crystal	symmetry	system	functional	remark	result
MgS	P6₃mc, no. 186	As_S (site 2 of 3), 1 in 24	r2SCAN	-	unit cell dimension a 4.006 Å; c-axis lattice parameter 19.67 Å; average distance from the impurity site to the 4 nearest atoms 2.586 Å; ΔV/V (per-atom volumes) 0.878 %
V₂WSi₆	C222, no. 21	(001) facet, 19.1 Å film	r²SCAN+rVV10	-	density of states N(E) averaged over approximately EF ± 0.2 eV 0.609 states/eV per atom
Sr3ScTi2O9	P-3m1	Zr substituting for Sr (site 2 of 2), 1 in 6	HSE06	-	energy of substitution -3.9 eV
Y₃Pd	Pnma, no. 62	(100) facet, 7.0 Å film	mBEEF	doubtful: it includes the strain energy of another functional's geometry	γ_surf 1.2 J m-2
chalcopyrite ZnSnAs₂	-	Ni_Zn, 1 in 8	PBEsol	doubtful: the moment doesn't fit the electron count, so bands are partly filled on this k-mesh	net spin magnetic moment per cell 0.593 Bohr magnetons; largest atomic spin magnetic moment 0.215 Bohr magnetons
Pd₅Cu₄	I4/mmm, no. 139	neutral Cu_Pd (next to 6 Cu and 6 Pd), 27-atom cell, Cu-rich	r²SCAN+D3(BJ)-ATM	-	defect formation enthalpy ΔHf -0.2 eV
AgHgSI	P2₁2₁2₁, no. 19	Te_I, 1 in 8	LDA	doubtful: it includes the strain energy of another functional's geometry	energy of substitution 1.6 eV
Ru3Pt	P63/mmc	-	r2SCAN	-	density of states N(E) averaged over approximately EF ± 0.4 eV 1.083 states/eV per atom
SrNiCu2	R-3m	(10-10) surface, 7.1 Å film	PBEsol	-	density of states N(E) averaged over approximately EF ± 0.2 eV 0.598 states/eV per atom
NaLi₂AgI₄	I4̄2m, no. 121	(100) facet, 6.6 Å film	r2SCAN	-	valence band maximum below the vacuum level 6.0 eV
SnSi₄C₅	P3m1, no. 156	Ga_Si (site 1 of 4), 1 in 16	mBEEF	-	computed largest gap near EF 1.617 eV; computed energy separation between the highest filled and lowest empty states 0.000 eV
CsKO	C2/m, no. 12	(001) facet, 20.3 Å film	HSE06	-	CBM depth below vacuum 1.0 eV
Fe₂Co₃PdPt	Cm, no. 8	-	PET-OMat-S (machine-learned potential)	-	speed of sound (shear waves, polycrystal) 2.224 km/s; Debye temperature ΘD from the average sound velocity 318.9 K
Ba2Pd3AuSn4	P-4m2	neutral Sn vacancy (site 1 of 3), 30-atom cell	vdW-DF2	-	density of states N(E) averaged over approximately EF ± 0.4 eV 0.585 states/eV per atom
MgSnFeF6	C2	(100) surface, 7.9 Å film	r2SCAN	-	CBM depth below vacuum 2.8 eV
KAg₃ZrSe₂S₂	Cmm2, no. 35	-	HSE06	-	mean atomic volume 29 Å³/atom